At the r²SCAN on HSE06 geometries level, magnesium on the aluminum site (MgAl) in α-alumina (R-3c, rhombohedral) (charge 0, spin 1/2, about C1 symmetry, nucleus: Al with 6 O at 1.83 to 2.05 Å, 2.05 Å from the atom with the most spin) (remark: the isotropic part lacks core polarization) shows an isotropic ²⁷Al hyperfine coupling a of -8.40 MHz and an axial ²⁷Al hyperfine coupling b (A∥ = a + 2b) of 0.56 MHz.